CCSD(T)//PBE0-D3(BJ) predicts that the gas-phase reaction In(nacnac) → In + nacnac (nacnac: N,N'-dimethyl-2,4-pentanediiminato) (remark: not checked against measurements; spin-orbit coupling is treated only roughly) has a bond-breaking enthalpy at 298 K of 328.9 kJ/mol. PBE0-D3(BJ) gives the gas-phase reaction InMe3(PH3) → InMe3 + PH3 (remark: this method missed its lab check) a bond-breaking enthalpy at 298 K of 31.8 kJ/mol and a ΔrS(298 K, 1 bar) of 132 J/(mol K). ωB97M(2)//PBE0-D3(BJ) predicts that the gas-phase reaction WO2(NH2)2 → WO2(NH2) + NH2 (remark: not checked against measurements) has a bond-breaking enthalpy at 298 K of 418.7 kJ/mol. CCSD(T)//PBE0-D3(BJ) gives the gas-phase reaction ScCp2H → ScCp2 + H (remark: not checked against measurements) a bond-breaking enthalpy at 298 K of 296.5 kJ/mol. ωB97M(2)//PBE0-D3(BJ) gives the gas-phase reaction Ru(EtCp)Et(CO)2 → Ru(EtCp)Et(CO) + CO (remark: this method missed its lab check) a bond-breaking enthalpy at 298 K of 142.9 kJ/mol. r²SCAN-D4//PBE0-D3(BJ) gives the gas-phase reaction AuCl(CO) → AuCl + CO (remark: this method missed its lab check) a bond-breaking enthalpy at 298 K of 257.6 kJ/mol. PBE0-D3(BJ) gives the gas-phase reaction GeCl2(PH3) → GeCl2 + PH3 (remark: not checked against measurements) a bond-breaking enthalpy at 298 K of 48.4 kJ/mol and a ΔrS(298 K, 1 bar) of 132 J/(mol K). CCSD(T)//PBE0-D3(BJ) gives the gas-phase reaction Si(vinyl)(OMe)3 → Si(OMe)3 + vinyl (remark: not checked against measurements) a bond-breaking enthalpy at 298 K of 438.4 kJ/mol. ωB97M-V//PBE0-D3(BJ) predicts that the gas-phase reaction BHBr2 → BBr2 + H (remark: not checked against measurements) has a bond-breaking enthalpy at 298 K of 439.0 kJ/mol, a ΔG (298 K, 1 bar) of 404 kJ/mol, a ΔG (500 K, 1 bar) of 380 kJ/mol and a ΔG (700 K, 1 bar) of 355 kJ/mol. ωB97M(2)//PBE0-D3(BJ) predicts that the gas-phase reaction SeCl(SMe) → SeCl + SMe (remark: not checked against measurements) has a bond-breaking enthalpy at 298 K of 240.3 kJ/mol. PBE0-D3(BJ) predicts that the gas-phase reaction ScCp2(NCO) → ScCp2 + NCO (remark: not checked against measurements) has a bond-breaking enthalpy at 298 K of 480.6 kJ/mol and a ΔrS(298 K, 1 bar) of 174 J/(mol K). ωB97M-V//PBE0-D3(BJ) gives the gas-phase reaction GeH → Ge + H a bond-breaking enthalpy at 298 K of 270.6 kJ/mol, a ΔG (298 K, 1 bar) of 248 kJ/mol, a ΔG (500 K, 1 bar) of 231 kJ/mol and a ΔG (700 K, 1 bar) of 213 kJ/mol. CCSD(T)//PBE0-D3(BJ) gives the gas-phase reaction YCl2(NEt2) → YCl2 + NEt2 (remark: not checked against measurements) a bond-breaking enthalpy at 298 K of 378.1 kJ/mol. PBE0-D3(BJ) predicts that the gas-phase reaction WO(OH)4 → WO(OH)3 + OH (remark: not checked against measurements) has a bond-breaking enthalpy at 298 K of 384.7 kJ/mol and a ΔrS(298 K, 1 bar) of 161 J/(mol K). PBE0-D3(BJ) predicts that the gas-phase reaction HfCl(OiPr)3 → HfCl(OiPr)2 + OiPr (remark: not checked against measurements) has a bond-breaking enthalpy at 298 K of 486.8 kJ/mol and a ΔrS(298 K, 1 bar) of 190 J/(mol K). ωB97M(2)//PBE0-D3(BJ) gives the gas-phase reaction YCp3(NH2Me) → YCp3 + MeNH2 (remark: not checked against measurements) a bond-breaking enthalpy at 298 K of 84.1 kJ/mol. ωB97M(2)//PBE0-D3(BJ) predicts that the gas-phase reaction MoCl4(OiPr) → MoCl4 + OiPr (remark: not checked against measurements) has a bond-breaking enthalpy at 298 K of 256.4 kJ/mol. r²SCAN-D4//PBE0-D3(BJ) gives the gas-phase reaction BiMe2Et → BiMe2 + Et (remark: not checked against measurements) a bond-breaking enthalpy at 298 K of 178.0 kJ/mol. ωB97M(2)//PBE0-D3(BJ) predicts that the gas-phase reaction GaH2(OH) → GaH2 + OH (remark: not checked against measurements) has a bond-breaking enthalpy at 298 K of 457.4 kJ/mol. CCSD(T)//PBE0-D3(BJ) predicts that the gas-phase reaction SnCl3(NSi2H6) → SnCl3 + NSi2H6 (NSi2H6: disilylamido) (remark: not checked against measurements) has a bond-breaking enthalpy at 298 K of 338.7 kJ/mol. ωB97M-V//PBE0-D3(BJ) gives the gas-phase reaction MoO2(tBu-amd)2 → MoO(tBu-amd)2 + O (tBu-amd: N,N'-di-tert-butylacetamidinato) (remark: not checked against measurements; the functionals disagree widely) a bond-breaking enthalpy at 298 K of 489.9 kJ/mol, a ΔG (298 K, 1 bar) of 451 kJ/mol, a ΔG (500 K, 1 bar) of 423 kJ/mol and a ΔG (700 K, 1 bar) of 394 kJ/mol. ωB97M(2)//PBE0-D3(BJ) predicts that the gas-phase reaction Ti(iPr)(NMe2)3 → Ti(NMe2)3 + iPr has a bond-breaking enthalpy at 298 K of 244.8 kJ/mol. CCSD(T)//PBE0-D3(BJ) gives the gas-phase reaction BCl(NMe2)2 → B(NMe2)2 + Cl (remark: not checked against measurements) a bond-breaking enthalpy at 298 K of 503.7 kJ/mol. PBE0-D3(BJ) predicts that the gas-phase reaction Sc(guan)3 → Sc(guan)2 + guan (guan: N,N'-diisopropyl-2-dimethylamidoguanidinato) (remark: not checked against measurements; the functionals disagree widely) has a bond-breaking enthalpy at 298 K of 454.9 kJ/mol and a ΔrS(298 K, 1 bar) of 278 J/(mol K).